transition-state theory on r2SCAN+rVV10 run on Si0.5Ge0.5(100)-(2×1), with one Cl on each dimer atom, etch step (*Si)SiCl3 + *Ge-Cl → *Si-*Ge + SiCl4(g), where the two that stay were already bonded before the step (SiCl4 leaving, with a neighbour's Cl; once the site has reacted with 2 HCl), at the Si that starts bonded to Cl at 2.04, Cl at 2.04, Cl at 2.04 and Si at 2.38 Å, whose 2.38 Å bond breaks, 1.22 nm² cell (remark: this method missed its lab check on barriers; includes the strain of a crowded layer; one random arrangement of the alloy) finished: log₁₀[k(25 °C)/s⁻¹] for the barrier-crossing step = -10.3, log₁₀[k(250 °C)/s⁻¹] for the barrier-crossing step = -0.2, log₁₀[k(600 °C)/s⁻¹] for the barrier-crossing step = 5.2
transition-state theory on HSE06-D3(BJ)//r2SCAN+rVV10 run on (101) surface of α-cristobalite SiO2 with 4.9 Q³ silanols per nm², reaction Mg-O-H* + ZnEt2 → Mg-O-ZnEt* + C2H6 (next cycle's ligand exchange; following O-H* + MgCp2 → O-Mg(C5H5)* + CpH and then O-Mg(C5H5)* + H2O → O-Mg(OH)* + CpH; the grafted Mg is bonded to two O and one OH of the surface), 1.63 nm² supercell (remark: r2SCAN+rVV10 missed its lab check on barriers; other bonds change too; the starting surface has a lower form) finished: log10 of the first-order rate constant in s⁻¹ for barrier crossing from the adsorbed state at 100 °C = 10.5, log10 of the first-order rate constant in s⁻¹ for barrier crossing from the adsorbed state at 200 °C = 10.9, log10 of the first-order rate constant in s⁻¹ for barrier crossing from the adsorbed state at 300 °C = 11.2, log10 of the first-order rate constant in s⁻¹ for barrier crossing from the adsorbed state at 400 °C = 11.4
transition-state theory on rev-vdW-DF2//r2SCAN+rVV10 run on Si(100)-(2×1):H with one H on each dimer atom, etch step (*Si)Si(OH)3 + H2O(g) + H2O(g) → *SiH + H2O(g) + Si(OH)4(g) (H2O breaking the last Si-Si back bond, with a second H2O as the proton's relay; once the site has reacted with 2 H2O), 1.18 nm² surface cell (remark: r2SCAN+rVV10 missed its lab check on barriers; a higher saddle may lie on the way; the saddle may be that of another motion) finished: log10 of the first-order rate constant in s⁻¹ for reaction of the adsorbed reactant at 25 °C = -7.3, log10 of the first-order rate constant in s⁻¹ for reaction of the adsorbed reactant at 250 °C = 1.1, log10 of the first-order rate constant in s⁻¹ for reaction of the adsorbed reactant at 600 °C = 5.6
transition-state theory on RPBE//r2SCAN+rVV10 run on β-Si3N4(0001) with 6.0 OH and 6.0 NH per nm², etch step (*N)2(*NH)Si(OH) + H2O(g) + H2O(g) → (*N)(*NH)Si(OH)2 + *NH + H2O(g) (H2O breaking the Si-N back bond (to *N), with a second H2O as the proton's relay), 1.50 nm² cell (remark: r2SCAN+rVV10 missed its lab check on barriers; the surface is metastable, as it has a lower form) finished: base-10 logarithm of the first-order rate constant in s⁻¹ for reaction of the adsorbed reactant at 25 °C = -27.1, base-10 logarithm of the first-order rate constant in s⁻¹ for reaction of the adsorbed reactant at 250 °C = -10.6, base-10 logarithm of the first-order rate constant in s⁻¹ for reaction of the adsorbed reactant at 600 °C = -1.9
transition-state theory on HSE06-D3(BJ)//r2SCAN+rVV10 run on otherwise clean Ge(001)-2×1, reaction CH2* → CH* + H* (decomposition of an adsorbed fragment; the group's H moves to a surface Ge atom that is bonded to its site) bridging neighbouring atoms of two dimers in one row (Ge and Ge), 2.56 nm² cell (remark: r2SCAN+rVV10 missed its lab check on barriers; the surface rearranged as it relaxed) finished: base-10 logarithm of the barrier-crossing rate constant in s⁻¹ at 300 °C = -11.3, base-10 logarithm of the barrier-crossing rate constant in s⁻¹ at 400 °C = -7.7, base-10 logarithm of the barrier-crossing rate constant in s⁻¹ at 500 °C = -4.9